Computed values

Within DFT-r2SCAN, Sc$_3$RhPd$_2$Ga$_3$ [P-62m] is found to have a reflectance dip wavelength of 470 nm and a reflectivity at the dip of 44 %.